Calculated properties

compound, symmetry, case, functional, remark, result
Si-substituted HfO2 with the tetragonal P42/nmc structure and an Si cation fraction of 6.25%, -, "in-plane cell vectors of the polar phase's (001) plane scaled by -1% biaxial strain, own orientation of lowest energy, one special quasi-random Hf30Si2O64 cell", LDA, "the same calculation in r2SCAN+rVV10 missed its lab check; the tetragonal cell is distorted, and is tetragonal only on average", energy relative to the polar orthorhombic Pca2_1 film -7.4 meV per formula unit
low-density amorphous InGaZnO4 (5.53 g/cm³), -, "O atom (bonded to 3 In and 1 Ga; 3.32 Å from the defect) at an O vacancy holding one H (charge +1; as H on metal; the missing O was bonded to 4 In; nearest metals In at 2.2 Å, In at 2.3 Å, In at 2.5 Å, In at 2.5 Å and Ga at 3.5 Å)", LAK on r2SCAN geometries, such values missed their lab check; a learned potential made the glass, ¹⁷O quadrupolar coupling constant C_Q -1.67 MHz
cubic Si, Fd-3m, "primary Si recoil, PKA coordinated by 4 Si, 144-atom supercell, 0 K, recoil direction [0.77 -1 0.16], 43° from the direction to a bonded neighbor, impact parameter 0.7 Å with the Si atom 3.8 Å ahead", r2SCAN molecular dynamics, "not checked against measurements; may be too low, as the damage wasn't relaxed; from the kinematics of one head-on collision with a free atom", minimum incident H ion energy to transfer the threshold displacement energy (any surviving defect) 102 eV; minimum incident He ion energy to transfer the threshold displacement energy (any surviving defect) 31.4 eV; minimum incident B ion energy to transfer the threshold displacement energy (any surviving defect) 17.1 eV; minimum incident F ion energy to transfer the threshold displacement energy (any surviving defect) 14.2 eV; minimum incident Ar ion energy to transfer the threshold displacement energy (any surviving defect) 14.1 eV; minimum incident As ion energy to transfer the threshold displacement energy (any surviving defect) 17.3 eV
"EtOH adsorbed on fluorinated wurtzite ZnO(10-10), with 11.9 F per nm²", -, "adsorbed as the whole molecule, 0.75 per square nanometre", r2SCAN+rVV10, "the surface is metastable, as it has a lower form", "Bader charge on the adsorbate (net, positive for electron loss) 0.06 e; adsorption-induced change in vacuum level, ΔE_vac -0.50 eV"
non-crystalline Al2O3 carrying 7.2 fluorine atoms per nm² of surface, -, "surface Al atom (bonded to F and 2 O, and to Cl of the adsorbate; 1.0 Å below the adsorbate-free surface's top heavy atom) beside intact adsorbed TaCl5, θ = 0.90 nm⁻²", PBEsol ΔSCF on r2SCAN+rVV10 geometries, "its lab check passed, but had no case like this; one small patch, and a learned potential made the glass; the surface is metastable, as it has a lower form; a bond of the surface opens", ΔBE(Al 2p3/2) vs. the substrate peak -0.30 eV
wurtzite GaN, -, "nickel interstitial, charge state +2, 2 unpaired electrons", r2SCAN, -, on-site force constant of Ni along the softest direction 9.7 eV/Å²; on-site force constant of Ni along the intermediate principal axis 16.3 eV/Å²; on-site spring constant k_max of nickel in the direction of greatest stiffness 16.3 eV/Å²
Si-N bond scission by aqueous HF in Si(NH2)2F-NHSiH3 (a model cluster for Si3N4), -, "associative pathway, 6 additional explicit waters, etchant concentration 1 mol/L", ωB97M-V/SMD//B3LYP-D4, "this method missed its lab check; probably overstates the barrier, as another protonated group would leave first; ωB97M-V's Si-N barriers are far below those from measured etch rates", "electronic part (gas phase) of the Gibbs activation barrier at 25 °C 66.8 kJ/mol; ΔΔG‡_solv (continuum model, 25 °C) -7.0 kJ/mol; ZPE part of the Gibbs barrier (25 °C) -6.2 kJ/mol; ΔH_therm contribution to ΔG‡(25 °C) 0.1 kJ/mol; activation entropy term −TΔS‡ at 25 °C -0.6 kJ/mol"
a-SiO2 surface with OH coverage of 4.1 nm⁻², -, "etch step (*O)SiCl3 + HCl(g) + H2O(g) → *OH + H2O(g) + SiCl4(g) (HCl breaking the last Si-O back bond, with H2O as the proton's relay; once the site has reacted with 2 HCl), attack on the 1.61 Å bond of the Si with pre-reaction bonds to O (1.61 Å) and Cl (2.01, 2.03, 2.04 Å), in a cell of 1.45 nm²", RPBE//r2SCAN+rVV10, "r2SCAN+rVV10 missed its lab check on barriers; one patch of a glass that a learned potential made; one site of one small amorphous model; the surface is metastable, as it has a lower form", "transition-state energy minus the sum of the isolated reactant energies 1.28 eV; backward activation energy Ea,b (adsorbed products as reference) 1.16 eV"
isolated system of one neutral vanadium atom and one neutral krypton atom, -, "state: lowest found, ratio: interaction energy / unscreened nuclear repulsion energy", scalar-relativistic r2SCAN, not checked against measurements, screening function φ(0.25 Å) 0.184; screening function φ(0.3 Å) 0.145; screening function φ(0.35 Å) 0.117; screening function φ(0.4 Å) 0.0915; screening function φ(0.45 Å) 0.0724; screening function φ(0.5 Å) 0.0585
electron-induced loss of a singly charged chlorine cation from gas-phase LaHCl2 leaving neutral LaHCl and 2 free electrons, -, -, CCSD(T)//ωB97X-D3(BJ), not checked against measurements, thermochemical onset at 0 K 18.20 eV
amorphous TiO2 with 4.1 OH per nm², -, "reaction [C5H7O2]* + Ru(tmm)(CO)3 → [C5H7O2]Ru(tmm)(CO)2* + CO (Ru(tmm)(CO)3 = tricarbonyl(trimethylenemethane)ruthenium) at a full inhibitor layer of acetylacetone (enol) (bound by Hacac + OH* → C5H7O2* + H2O; 2.0 per nm²), less one molecule per cell,, 1.46 nm² cell", optB88-vdW//r2SCAN+rVV10, not checked against measurements; one patch of a glass that a learned potential made, ΔE_rxn (separated reactants → adsorbed products) 0.78 eV; reaction energy between isolated reactants and isolated products 1.05 eV
the gas-phase reaction Hf(OMe)4 + H2O → Hf(OH)(OMe)3 + MeOH, -, -, transition-state theory on CCSD(T)//PBE0-D3(BJ), not checked against measurements; the saddle lies below the separated products; the reactants first form a complex; the barrier from the reactants' complex may be much higher, "lg(k′/s⁻¹) at 200 °C and 100 Pa coreactant partial pressure, pseudo-first-order 3.4; lg(k′/s⁻¹) at 300 °C and 100 Pa coreactant partial pressure, pseudo-first-order 3.4; lg(k′/s⁻¹) at 400 °C and 100 Pa coreactant partial pressure, pseudo-first-order 3.5"
gaseous Ge(NEtMe), -, name: (ethylmethylamido)germanium, ωB97M-V//ωB97X-D3(BJ), not checked against measurements, AIE 6.20 eV
"GaAs(110), with one OH on each top Ga and one H on each top As", -, "band of the O-H stretch of OH bonded to Ga (6 modes per cell), 1.4 nm² cell", r2SCAN+rVV10, not checked against measurements, infrared intensity per cell for polarization perpendicular to the surface 60 km/mol
CH3NCH2 on Al-terminated RuAl(100), -, -, optB88-vdW//rev-vdW-DF2, the same calculation in rev-vdW-DF2 missed its lab check, "adsorption energy E_ads (negative = bound) -1.72 eV; ΔE_form with CH4, NH3 and H2 gases as the energy reference 1.33 eV"
electron-impact ion-pair formation from gas-phase CHFCl giving CHCl⁺ and F⁻, -, -, r2SCAN-D4//ωB97X-D3(BJ), not checked against measurements, thermochemical onset at 0 K 10.78 eV